Computed values

compound; space group; functional; onset of opposite-spin states below the top of the valence band [eV]; width of the fully spin-polarized energy window above the CBM [eV]
PuK5O6; C2/m, monoclinic; r2SCAN+U; 0.05; 0.24
Co2Fe3NbP6O24; R3, rhombohedral; r2SCAN+U; 0.11; 0.19
Na2Cr2USe6; C2/m; r²SCAN; 0.79; 1.14
ZnTiVP3O12; Cc, monoclinic; r2SCAN+U; 1.89; 0.06